bixbyite yttria, Cu_i by DD-RSH-CAM (remark: this charge state isn't settled) → nearest-neighbor Cu-O distance (charge state -3) 2.06 Å
bixbyite scandia, Cu_i by r²SCAN → nearest-neighbor Cu-O distance (charge state +3) 2.02 Å
ferroelectric LiNbO3 in R3c, interstitial Cu by r²SCAN (remark: the guest may have taken a host atom's site) → nearest-neighbor Cu-O distance (charge state +4) 1.90 Å, nearest-neighbor Cu-O distance (charge state +2) 1.95 Å, nearest-neighbor Cu-O distance (charge state +1) 1.94 Å
bixbyite In2O3 in Ia-3, Cu on In's site, on the 8a site with 6 O neighbours at a mean 2.18 Å by r²SCAN (remark: this charge state isn't settled) → nearest-neighbor Cu-O distance (charge state +2) 1.96 Å, displacement of Cu from the lattice site in charge state +2 0.00 Å, nearest-neighbor Cu-O distance (charge state +1) 1.94 Å, displacement of Cu from the lattice site in charge state +1 0.00 Å, nearest-neighbor Cu-O distance (charge state 0) 2.05 Å, displacement of Cu from the lattice site in charge state 0 0.00 Å